Computed values

1. LiAu2PbSn2 (R3m, no. 160): LDA density of states within about 0.2 eV of the Fermi level 0.472 states/eV per atom
2. ScGaO3 (R32, no. 155), -1.2% equibiaxial strain in (0001): B3LYP+D3(BJ) calculated smallest direct gap 6.014 eV
3. AlB3N4 (Pm, no. 6), sheared by +1.8% between the [100] and [010] axes: PBE0@PBE calculated band gap 4.92 eV
4. BiMnSe3 (C2/m, no. 12), at the lattice parameters of BiMnS3: rev-vdW-DF2 largest spin moment on one atom 2.477 μB
5. Co4HfZrSi4 (Cmmm), +3% biaxial strain in the (001) plane: r²SCAN density of states within about 0.2 eV of the Fermi level 0.470 states/eV per atom, energy relative to the unstrained cell 30.09 meV/atom, mean in-plane stress, positive in tension 11.72 GPa
6. Se3Cl2 (P21/c, no. 14): SevenNet-l3i5+D3(BJ) (machine-learned potential) (remark: without LO-TO splitting) top optical phonon 292 cm-1
7. CsAuSe (Cmcm), +2.4% uniaxial strain along [100]: HSE06@PBE calculated smallest direct gap 2.740 eV
8. ordered PbSe0.5Te0.5 (Pm, no. 6), -1.5% equibiaxial strain in (010): GFN1-xTB (tight binding) volume 27.8 Å³/atom
9. ordered Ge0.4Si0.6 (Cm, no. 8), under an applied pressure of 2 GPa: GFN1-xTB (tight binding) hole mass (harmonic mean over directions) 0.214 m_e
10. Na5LiS6 (Amm2, no. 38): PBEsol hole mass (harmonic mean over directions) 0.927 m_e
11. Y3Sc4InN8 (Pm, no. 6), under an applied pressure of 6 GPa: HSE06 calculated smallest direct gap 1.457 eV
12. SiSe2 (I-42d): r²SCAN+D3(BJ) calculated smallest direct gap 2.862 eV
13. BaNbAsO6 (P312, no. 149): GW (G₀W₀@PBE) calculated band gap 3.74 eV
14. LaFeCu4In (R-3m, no. 166): PBE lattice constant a 5.080 Å, lattice constant c 31.16 Å
15. potassium germanium iodide (R3m, no. 160), at the lattice parameters of TlGeI3: PBEsol calculated smallest direct gap 0.472 eV
16. Zr3TiZnAl3 (Pm, no. 6): PET-OMat-S (machine-learned potential) bulk modulus 100 GPa